Computed values

| Compound | Space group | System | Method | Result |
|---|---|---|---|---|
| CdS | R3m | N_S defect (site 3 of 7), N doping level: 4.76% | PBE | cell parameter a 4.171 angstrom; c lattice constant 71.36 angstrom; average distance from the impurity site to the 4 nearest atoms 2.216 angstrom; volumetric strain based on volume per atom -2.095 % |
| LaTaO4 | I-4m2 | - | r2SCAN | E_f -3.36 eV atom⁻¹ |